Crystal & Space group & Case & Method & Transition level above valence band (+4/+3) [eV] & Transition level below conduction band (+4/+3) [eV] & Transition level above valence band (+3/+2) [eV] & Transition level below conduction band (+3/+2) [eV] & Transition level above valence band (+2/+1) [eV] & Transition level below conduction band (+2/+1) [eV] \\
\hline
Ba$_{2}$SrTeO$_{6}$ & R-3, #148 & strontium vacancy & HSE06 & 0.65 & 4.63 & 0.83 & 4.45 & 1.20 & 4.08 \\